Simulation summary

NbWCN [I41md]
functional: PBEsol+DMFT
maximum long-time d-shell magnetic moment in the paramagnetic phase: 0.031 μ_B
maximum equal-time d-shell moment: 1.616 μ_B
quasiparticle mass enhancement: 1.035

Ba2TiMnO6 [Fm-3m]
functional: PBEsol+DMFT
remark: not the ground state
maximum long-time d-shell magnetic moment in the paramagnetic phase: 2.962 μ_B
maximum equal-time d-shell moment: 3.169 μ_B

Fe5NiGa2 [I4/mmm], (100) biaxial strain, ε = -2%
functional: PBEsol+DMFT
maximum long-time d-shell magnetic moment in the paramagnetic phase: 1.803 μ_B
maximum equal-time d-shell moment: 2.330 μ_B

NbVN2 [Imm2], [001] axis strained by +2.4%, remaining dimensions unchanged
functional: PBEsol+DMFT
maximum long-time d-shell magnetic moment in the paramagnetic phase: 0.079 μ_B
maximum equal-time d-shell moment: 1.672 μ_B
quasiparticle mass enhancement: 1.206

InNiSn [F-43m]
functional: PBEsol+DMFT
maximum long-time d-shell magnetic moment in the paramagnetic phase: 0.032 μ_B
maximum equal-time d-shell moment: 0.943 μ_B
quasiparticle mass enhancement: 1.107

HfZrV2Ge2 [P4mm]
functional: PBEsol+DMFT
maximum long-time d-shell magnetic moment in the paramagnetic phase: 0.168 μ_B
maximum equal-time d-shell moment: 1.860 μ_B
quasiparticle mass enhancement: 1.220

LaMoGeN [P4/nmm]
functional: PBEsol+DMFT
maximum long-time d-shell magnetic moment in the paramagnetic phase: 0.137 μ_B
maximum equal-time d-shell moment: 1.727 μ_B
quasiparticle mass enhancement: 1.108

NbNi [P4/nmm]
functional: PBEsol+DMFT
maximum long-time d-shell magnetic moment in the paramagnetic phase: 0.121 μ_B
maximum equal-time d-shell moment: 1.752 μ_B
quasiparticle mass enhancement: 1.200

BaMoN2 [P4/nmm], on the lattice of BaSnN2
functional: PBEsol+DMFT
maximum long-time d-shell magnetic moment in the paramagnetic phase: 0.568 μ_B
maximum equal-time d-shell moment: 1.758 μ_B
quasiparticle mass enhancement: 1.712

Ta2VCo [Immm]
functional: PBEsol+DMFT
maximum long-time d-shell magnetic moment in the paramagnetic phase: 0.386 μ_B
maximum equal-time d-shell moment: 1.803 μ_B
quasiparticle mass enhancement: 1.428

ZrTiPt2Si2 [P-4m2]
functional: PBEsol+DMFT
maximum long-time d-shell magnetic moment in the paramagnetic phase: 0.051 μ_B
maximum equal-time d-shell moment: 1.566 μ_B

Ti2NiAg [P4/mmm], at the lattice parameters of Sc2NiAg
functional: PBEsol+DMFT
maximum long-time d-shell magnetic moment in the paramagnetic phase: 0.555 μ_B
maximum equal-time d-shell moment: 1.745 μ_B
quasiparticle mass enhancement: 1.534

NbAu4 [C2/m]
functional: PBEsol+DMFT
maximum long-time d-shell magnetic moment in the paramagnetic phase: 0.483 μ_B
maximum equal-time d-shell moment: 1.838 μ_B
quasiparticle mass enhancement: 1.252

Sc4Fe3Ru [Im-3m]
functional: PBEsol+DMFT
maximum long-time d-shell magnetic moment in the paramagnetic phase: 0.887 μ_B
maximum equal-time d-shell moment: 1.887 μ_B
quasiparticle mass enhancement: 1.773

Mn2FeSi [Pmmm]
functional: PBEsol+DMFT
maximum long-time d-shell magnetic moment in the paramagnetic phase: 2.280 μ_B
maximum equal-time d-shell moment: 2.761 μ_B

MgCoSb [F-43m]
functional: PBEsol+DMFT
maximum long-time d-shell magnetic moment in the paramagnetic phase: 0.323 μ_B
maximum equal-time d-shell moment: 1.350 μ_B
quasiparticle mass enhancement: 1.538

Lu2Mn3NiGe4 [C222]
functional: PBEsol+DMFT
maximum long-time d-shell magnetic moment in the paramagnetic phase: 2.277 μ_B
maximum equal-time d-shell moment: 2.794 μ_B

LaNi2Ge [R-3m]
functional: PBEsol+DMFT
maximum long-time d-shell magnetic moment in the paramagnetic phase: 0.069 μ_B
maximum equal-time d-shell moment: 0.990 μ_B
quasiparticle mass enhancement: 1.218

MnPd2Pb [Fm-3m], +2.4% biaxial strain in the (001) plane
functional: PBEsol+DMFT
maximum long-time d-shell magnetic moment in the paramagnetic phase: 4.031 μ_B
maximum equal-time d-shell moment: 4.102 μ_B

Mo2Si [I4/mcm]
functional: PBEsol+DMFT
maximum long-time d-shell magnetic moment in the paramagnetic phase: 0.123 μ_B
maximum equal-time d-shell moment: 1.763 μ_B
quasiparticle mass enhancement: 1.118

ZrRuIrSi2 [I-4m2], at the lattice parameters of ZrRuCoSi2
functional: PBEsol+DMFT
maximum long-time d-shell magnetic moment in the paramagnetic phase: 0.000 μ_B
maximum equal-time d-shell moment: 1.383 μ_B
quasiparticle mass enhancement: 1.036

MnGa [P213]
functional: PBEsol+DMFT
maximum long-time d-shell magnetic moment in the paramagnetic phase: 2.911 μ_B
maximum equal-time d-shell moment: 3.229 μ_B

MnFe2Si [Fm-3m], uniaxially strained by +1.5% along [001]
functional: PBEsol+DMFT
maximum long-time d-shell magnetic moment in the paramagnetic phase: 2.652 μ_B
maximum equal-time d-shell moment: 3.002 μ_B

MoV2N [P4/nmm]
functional: PBEsol+DMFT
maximum long-time d-shell magnetic moment in the paramagnetic phase: 0.221 μ_B
maximum equal-time d-shell moment: 1.900 μ_B
quasiparticle mass enhancement: 1.269

MgYNiCu [F-43m]
functional: PBEsol+DMFT
maximum long-time d-shell magnetic moment in the paramagnetic phase: 0.093 μ_B
maximum equal-time d-shell moment: 0.963 μ_B
quasiparticle mass enhancement: 1.139

LaTi2Zn [P4/mmm], at the lattice parameters of LaSc2Zn
functional: PBEsol+DMFT
maximum long-time d-shell magnetic moment in the paramagnetic phase: 0.721 μ_B
maximum equal-time d-shell moment: 1.848 μ_B
quasiparticle mass enhancement: 1.562

SnVGe2 [Pmc21], on the lattice of SnSiGe2
functional: PBEsol+DMFT
maximum long-time d-shell magnetic moment in the paramagnetic phase: 1.233 μ_B
maximum equal-time d-shell moment: 2.285 μ_B
quasiparticle mass enhancement: 1.939

VPt3 [Pm-3m], -1% uniaxial strain along [111]
functional: PBEsol+DMFT
maximum long-time d-shell magnetic moment in the paramagnetic phase: 1.363 μ_B
maximum equal-time d-shell moment: 2.220 μ_B
quasiparticle mass enhancement: 2.111

Co4Rh [I4/m]
functional: PBEsol+DMFT
maximum long-time d-shell magnetic moment in the paramagnetic phase: 0.845 μ_B
maximum equal-time d-shell moment: 1.669 μ_B
quasiparticle mass enhancement: 2.333

NbAuLi [Cmme]
functional: PBEsol+DMFT
maximum long-time d-shell magnetic moment in the paramagnetic phase: 0.126 μ_B
maximum equal-time d-shell moment: 1.750 μ_B
quasiparticle mass enhancement: 1.082

iron(III) antimonate (FeSbO4) [Cmmm]
functional: PBEsol+DMFT
maximum long-time d-shell magnetic moment in the paramagnetic phase: 4.720 μ_B
maximum equal-time d-shell moment: 4.746 μ_B

Co2CrS4 [P-42m]
functional: PBEsol+DMFT
maximum long-time d-shell magnetic moment in the paramagnetic phase: 0.785 μ_B
maximum equal-time d-shell moment: 1.960 μ_B
quasiparticle mass enhancement: 1.948